First-principles data

At the GGA-PBEsol level, FrScSe<sub>2</sub> [R-3m, #166] shows a compression modulus of 42 GPa.
According to r²SCAN, K<sub>2</sub>ZnS<sub>2</sub> [Ibam, #72] has a volume of 26.2 A^3/atom.
At the GGA-PBEsol level, CsRbLi<sub>2</sub>Zn<sub>2</sub>O<sub>4</sub> [C222, #21] (-1% strain applied along the [001] axis) shows a lowest zone-center optical phonon frequency (negative if imaginary) of 45.96 1/cm, a ⟨ε<sub>∞</sub>⟩ of 3.770 and a directionally averaged long-wavelength refractive index of 1.942.
According to GGA-PBEsol, TaRhIrAl [Pmmm] (remark: without LO-TO splitting) has an ω<sub>max</sub>(Γ) of 316 1/cm.
At the HSE06 level, Sc2InAlN4 [P3m1] (on the lattice of Sc2GaAlN4) shows an average nearest-neighbor distance of 1.974 Å and a mean distance between the indium site and the 4 closest atoms of 2.085 Å.
At the HSE06 level, Al<sub>2</sub>S<sub>3</sub> (aluminum sulfide) [I4<sub>1</sub>md, #109] shows a computed minimum direct band gap of 4.253 eV. Experiment gives Al2S3 (α, P61) a band gap of 4.1 eV (300 K).
According to r²SCAN, CuBS<sub>2</sub> [I-42d, #122] (+1% biaxial strain parallel to (110)) has a strain perpendicular to the (110) plane of -0.548 %.
According to rev-vdW-DF2, WCrMo [Fmm2, #42] has an average DOS within approximately ±0.4 eV of the Fermi level of 0.701 states/eV per atom.
At the optB88-vdW level, Y2Mn2CoRuGe4 [C222] shows a magnetic moment per atom of 0.57 μ_B/atom.
At the r²SCAN level, CdTiBr6 [R-3] shows a volume of 28.3 A^3/atom.
According to r²SCAN, WMoPt<sub>2</sub> [Pmm2, #25] has a density ρ of 18.31 g/cc, an average nearest-neighbor distance of 2.733 Å, a cell parameter a of 2.733 Å, a b of 4.481 Å, a length of lattice vector c of 4.960 Å and a mean distance between the platinum site and the 11 closest atoms of 2.776 Å.
According to HSE06, RuRhPt<sub>4</sub>Al<sub>6</sub> [I4/mmm, #139] has a volume of 14.0 A^3/atom.